Simulation summary

DFT (PBEsol) predicts that IrSn4(001) (space group Ccce) (film thickness 6.3 Å) has a surface energy of 1.05 J/m².
r2SCAN meta-GGA gives neutral v_S in ordered Mg0.5Cd0.5S (space group R-3m) (supercell of 28 atoms) a mean outward shift of the defect site's first shell of neighbours of -0.188 Å and a largest shift of a host atom of 0.639 Å.
HSE06@PBE gives ordered W0.5Mo0.5S1.5Se0.5 (space group Cm) a calculated smallest direct gap of 2.054 eV.
DFT (PBEsol) predicts that HfSn (space group P213) has an energy of formation of -0.36 eV per atom.
PET-OMAD-S (machine-learned potential) predicts that ZnSnPAs (space group Cc) has a volume of 23.6 Å³ per atom.
DFT (PBE) predicts that Cr2CoAl(110) (space group F-43m) (film thickness 4.0 Å) (remark: doubtful) has a density of states within about 0.2 eV of the Fermi level of 1.004 states/eV per atom.
r2SCAN meta-GGA gives Ga_Co in A15 V3Co (doped with 25% gallium) a density of states within about 0.4 eV of the Fermi level of 1.027 states/eV per atom.
DFT (PBE) gives TaWN2 (space group Pmn21) (remark: doubtful: it includes the strain energy of another functional's geometry) an energy of formation of -0.39 eV per atom.
DFT-LDA gives the (110) surface of AlCu (space group P4/mmm) (11.8 Å film) (remark: doubtful: it includes the strain energy of another functional's geometry) a surface energy of 1.38 J/m².
DFT (PBE) gives NiAs-type chromium antimonide(10-10) (space group P63/mmc) (film thickness 13.9 Å) (remark: doubtful: a reported test of magnetic order or of stability may not show what is said of it) a spin polarisation near the Fermi level of 40.36 %.
DFT (PBE) gives Na2HgO2(110) (space group I4/mmm) (film thickness 9.8 Å) an ionization potential of 4.82 eV.
DFT (PBEsol) gives a (001) film of thorium mononitride (≈13-Å-thick layer) a lattice constant a of 3.623 Å, a mean distance to the nearest neighbour of 2.486 Å and a height between the outermost atoms of 10.14 Å.